Computed values

Cl on C's site next to Sc on Si's site in 4H-SiC (space group P63mc) (4H polytype, charge 0, on the C site with 4 Si at 1.89 Å and the Si site with 4 C at 1.88 to 1.89 Å) was studied in r2SCAN, where its q_Bader(C) averaged over 2 atoms 2.4 Å from the defect center equals -2.62 e, its QTAIM charge of a single C atom 2.5 Å away from the defect centre equals -2.63 e, its q_Bader(Si) averaged over 2 atoms 2.9 Å from the defect center equals 2.70 e, its QTAIM charge of a single Si atom 3.3 Å away from the defect centre equals 1.94 e, its q_Bader(C) for one atom 3.4 Å from the defect center (lower of 2 distinct values at this distance) equals -2.81 e and its average Bader charge of 3 C atoms 3.4 Å from the defect center (higher-valued of 2 types at that distance) equals -2.75 e. An Al atom (in C2H6Al; bonded to 2 C, and to 2 O of the surface) of the adsorbed product of the step O-H* + AlMe3 → O-AlMe2* + CH4 on dried non-crystalline SiO2 with strained, surface-exposed Si and free OH at an areal density of 1.4 nm⁻² (adsorption density 0.69 nm⁻²) was studied in r²SCAN ΔSCF on r²SCAN+rVV10 geometries (remark: its lab check passed, but had no case like this; one small patch, and a learned potential made the glass; the surface is metastable, as it has a lower form; its calibration, in a metal, may not carry over; the product may have lower forms), where its binding energy Eb of the aluminum 2p3/2 level with respect to the vacuum level of the surface without adsorbates (calibrated to one measured line) equals 79.06 eV. IrCl3 + SiH2Cl2 → Ir(SiHCl2)Cl2 + HCl (silylation, gas phase) was studied in r²SCAN-D4//ωB97X-D3(BJ) (remark: not checked against measurements; strong spin-orbit coupling is left out), where its enthalpy of the transition state at 298 K relative to the separated reactants for step 2 of 2 on the triplet pathway equals -71.5 kJ mol⁻¹. Within PBEsol on r²SCAN+rVV10 geometries, a shorted capacitor of wurtzite Al0.67Sc0.33N (0001) between Pt(111) electrodes (8 cation planes thick, ordered alloy with zigzag chains of the rarer cation, fcc Pt strained to fit the film, abrupt single-domain model, with Hf in place of all the outermost cations at its top interface) (remark: not checked against measurements; such voltages were far off in lab checks, mostly with the wrong sign) is found to have a built-in bias Vbi (TE minus BE electron barrier, D = 0) of -0.01 V. Within r2SCAN, vacancy-mediated Si diffusion in Hf (space group P63/mmc, No. 194) (replacing hafnium, with a hafnium-site vacancy as its partner) is found to have a m_Si, lowest-energy state of 0 μ_B, a relaxation volume Ω_rel of the lowest-energy state of -20.0 Å^3 and a nearest silicon-hafnium separation in the lowest-energy state of 2.97 Å. Within TASK on r²SCAN+rVV10 geometries, the 2H polytype of MoS2 (P63/mmc) with fluorine replacing 6.25% of the sulfur (2.3×10²¹ dopant atoms per cm³) (bulk layered material, dopants in the neutral charge state, periodically repeated, pristine-host r2SCAN+rVV10 cell, Cs (m) point symmetry at the dopant site, without SOC) (remark: not checked against measurements; another form is close in energy, and other methods may prefer it) is found to have a shift of the valence band maximum on doping, referenced to the host atomic cores of -0.047 eV, a fraction of spectral weight preserved at the valence band edge of 94 %, a VBM weight on F of 0.6 %, a valence band edge spin splitting (minority minus majority) of 0.061 eV, a CBM shift upon doping, with host-core alignment of -0.010 eV and a Bloch spectral weight of the CB edge of 82 %. Within r2SCAN, AlN (wurtzite), Ca content 16.7% and Ti content 16.7% of cation sites ((0001) film, -3% biaxial strain, one Al32Ca8Ti8N48 SQS, lowest-barrier unconstrained switching path found, 48 f.u.) (remark: not checked against measurements) is found to have a barrier height for polarization switching of 55.4 meV per formula unit. The band of the Hf-N stretch of NH2 bonded to Hf (the lower in wavenumber of 2 such; one mode per cell) at the reacting site before the step N-HfCl(NH2)2* + NH3 → N-Hf(NH2)3* + HCl (earlier: HfCl4 binds at N-H and loses Cl as HCl, then NH3 replaces the grafted group's Cl with NH2, releasing HCl (twice)) on (0001) surface of β-Si3N4 bearing 6.0 NH2 and 6.0 NH per square nanometer (cell area 1.5 nm²) was studied in rev-vdW-DF2 (remark: not checked against measurements; less sure, as it couples to atoms that were held), where its integrated IR absorption intensity per cell, polarised along the surface normal equals 14 km/mol.